crystal & space group & functional & result \\
\hline
La$_2$SbI$_2$ & P-3m1, No. 164 & r2SCAN+rVV10 & average volume per atom 39.3 A^3/atom \\
ordered Zr$_{0.5}$Ti$_{0.5}$Rh & Fm-3m, No. 225 & DFT-r2SCAN & net magnetization 0.00 μB/atom \\
sodium ruthenium arsenide (NaRu$_2$As$_2$) & I4/mmm, No. 139 & r2SCAN+rVV10 & shear modulus μ 41 GPa; tensile modulus 106 GPa \\
Li$_2$CoBr$_2$Cl$_2$ & Cmmm, No. 65 & DFT-HSE06 & calculated E$_g$^dir 3.66 eV; density ρ 3.42 g/cm^3 \\